Simulation summary

Formula & System & Theory & Result \\
\hline
gaseous NbCl4(OSiMe3)⁻ & doublet, anion of: tetrachloro(trimethylsiloxo)niobium & ωB97X-D3(BJ) & net atomic charge of niobium in the Hirshfeld scheme 0.64 e; minimum Hirshfeld charge on a single Cl atom -0.38 e; highest q$_{Hirshfeld}$ among the Cl atoms -0.31 e; sum of Hirshfeld atomic charges over the OSi(CH3)3 ligand -0.28 e; Hirshfeld N$_{α}$ − N$_{β}$ for the Nb atom 0.81; lowest Hirshfeld spin population among the chlorine atoms 0.05 \\
gaseous NbPhF4⁻ & doublet, anion of: tetrafluoro(phenyl)niobium & ωB97X-D3(BJ) & net atomic charge of niobium in the Hirshfeld scheme 0.78 e; Hirshfeld group charge of Ph -0.39 e; minimum Hirshfeld charge on a single F atom -0.38 e; highest q$_{Hirshfeld}$ among the F atoms -0.32 e; Hirshfeld N$_{α}$ − N$_{β}$ for the Nb atom 0.83; Hirshfeld spin population of the Ph ligand 0.04 \\